Computed values

DFT (PBEsol) run on magnesium carbide (Mg₂C₃) in C2/m, +1.5% biaxial strain in the (100) plane finished: softest optical mode frequency at q = 0 (negative if unstable) = 217.0 cm-1
DFT (PBEsol) run on scandium niobium oxide (ScNbO₄) in P2₁/c finished: polycrystalline shear wave velocity = 4.492 km/s, θ_D from the mean sound velocity = 656.1 K
hybrid DFT (HSE06) run on Ti-Ir-Al compound TiIr₂Al in I4/mmm finished: calculated energy band gap = 0.00 eV
DFT (r2SCAN) run on rubidium lithium bismuth bromide (RbLi₂BiBr₆) in R3̄ finished: mean clamped-ion dielectric constant = 3.079, n_∞ (orientational average) = 1.755, extraordinary minus ordinary refractive index = -0.212
PET-OMAD-S (machine-learned potential) run on rubidium yttrium indium sulfide (RbY₂InS₄) in P6̄m2 finished: elastic tensor component C44 = 24.66 GPa, Poisson's ratio ν_H in the Hill approximation = 0.262, v_L (polycrystal) = 4.446 km/s, polycrystalline shear wave velocity = 2.526 km/s, θ_D from the mean sound velocity = 284.2 K
DFT (r2SCAN) run on Ti-Ru-Ni-Al compound TiRuNiAl in P4mm, on the lattice of TiRuRhAl finished: average nearest-neighbor distance = 2.598 angstrom, mean distance between the nickel site and the 14 closest atoms = 2.795 angstrom
DFT (PBEsol) run on La-Sc compound La₄Sc in I4/m (remark: doubtful) finished: ab-plane electron-phonon resistivity at room temperature = 130.1 μΩ·cm, e-ph resistivity at room temperature (I ∥ c) = 100.2 μΩ·cm, electron-phonon interaction constant lambda = 1.326, electronic MFP λ_e (T = 300 K) = 1.190 nm
MS-PBEl run on magnesium zinc telluride (MgZn₄Te₅) in I4̄m2 finished: V/N = 30.0 A^3/atom
DFT (PBEsol) run on Cs₂HfBr₂I₄ in C2/m finished: V/N = 40.3 A^3/atom
DFT (r2SCAN) run on lithium zinc indium oxide (LiZn₂InO₄) in I4̄2m finished: conduction-band effective mass = 0.26 m_e
CHGNet 0.3.0 (machine-learned potential) run on Ca₂Co₄B₄ON in Cmmm, -1.2% uniaxial strain along [100] finished: strain energy = 0.659 meV atom⁻¹, applied uniaxial stress (σ > 0 for tension) = -1.620 GPa
CHGNet 0.3.0 (machine-learned potential) run on dysprosium nickel oxide (DyNi₂O₆) in P3̄1m (remark: without LO-TO splitting) finished: maximum zone-center phonon frequency (no LO-TO splitting) = 638 cm-1
DFT (LDA) run on Ti₂SiC in P4/mmm, -0.5% uniaxial strain along [100] (remark: without LO-TO splitting) finished: maximum zone-center phonon frequency (no LO-TO splitting) = 564 cm-1
hybrid DFT (HSE06) run on Ru2CuAl in Fm-3m finished: N(E) within ~0.2 eV of E_F = 0.927 states/eV per atom, mean Fermi velocity ⟨v_F⟩ = 4.468 10⁵ m/s
DFT (r2SCAN) run on Si2Te3S in C2 finished: conduction-band effective mass = 0.74 m_e
DFT (r2SCAN) run on zirconium aluminum nitride (Zr₂AlN₃) in Immm finished: density ρ = 6.333 g/cm3, average nearest-neighbor distance = 2.135 angstrom, lattice parameter a = 3.074 angstrom, b-axis lattice constant = 4.505 angstrom, lattice parameter c = 9.520 angstrom, mean distance between the aluminum site and the 6 closest atoms = 2.129 angstrom
HSE06+D3(BJ) run on Ti₃S₄Te₂ in P3m1 finished: V/N = 20.1 A^3/atom
DFT (PBEsol) run on Ta-W-Mo compound Ta₃WMo₂ in P4/mmm finished: V/N = 16.4 A^3/atom
HISS run on W-Pt compound WPt₂ in Immm, at 8 GPa finished: calculated energy band gap = 0.00 eV
PET-OMAD-S (machine-learned potential) run on indium gallium aluminum antimonide (In₃GaAl₂Sb₆) in Pmm2 (remark: without LO-TO splitting) finished: maximum zone-center phonon frequency (no LO-TO splitting) = 299 cm-1
hybrid DFT (HSE06) run on Cu₂CdSiS₄ in Pc finished: ΔH_f = -0.66 eV atom⁻¹
r2SCAN+D3(BJ) run on zinc molybdenum oxide (ZnMoO₄) in P2₁/c (remark: doubtful: it includes the strain energy of another functional's geometry) finished: ΔH_f = -1.89 eV atom⁻¹ [measured: ZnMoO4 (P-1): formation enthalpy = -1139.7 kJ/mol]
HISS run on Au-Ni compound AuNi₃ in Pm3̄m, on the lattice of AuCu3 finished: calculated energy band gap = 0.00 eV
hybrid DFT (HSE06) run on Al₇P₂As₄Sb in R3m finished: V/N = 23.1 A^3/atom
PBEsol+DMFT run on titanium nickel germanide (TiNiGe) in P4/nmm finished: calculated energy band gap = 0.00 eV
rev-vdW-DF2 run on Mg3Hf2TiIr3Al3 in Imm2, -0.75% biaxial strain in the (001) plane finished: calculated minimum direct band gap = 1.192 eV
PET-OMat-S (machine-learned potential) run on Au in Fm-3m, +1.5% uniaxial strain along [111] finished: strain energy = 0.249 meV atom⁻¹, applied uniaxial stress (σ > 0 for tension) = 0.318 GPa
DFT (r2SCAN) run on barium copper nickel germanide (Ba₂CuNiGe₆) in Amm2, at 4 GPa finished: lattice parameter a = 6.282 angstrom, b-axis lattice constant = 6.295 angstrom, lattice parameter c = 9.978 angstrom, density ρ = 7.008 g/cm3, average nearest-neighbor distance = 2.595 angstrom, smallest first-neighbour distance of germanium = 2.388 angstrom
DFT (PBEsol) run on Ag-Cu-In-Bi compound AgCuIn₂Bi₂ in F222 finished: bulk modulus = 66 GPa
DFT (LDA) run on ZrTeHBr in R3m finished: elastic tensor component C13 = 10.79 GPa, elastic tensor component C33 = 40.25 GPa, elastic tensor component C44 = 9.54 GPa, Poisson's ratio ν_H in the Hill approximation = 0.242
PET-MAD-S 1.6 (machine-learned potential) run on Ti₃ZnC₂ MAX phase finished: shear modulus (VRH average) = 86.63 GPa, Hill Young's modulus E_H = 217.2 GPa, elastic tensor component C11 = 307.7 GPa, elastic tensor component C12 = 89.72 GPa, elastic tensor component C13 = 89.69 GPa, elastic tensor component C33 = 198.1 GPa
DFT (r2SCAN) run on LaYO₂Te in I4mm finished: calculated energy band gap = 2.02 eV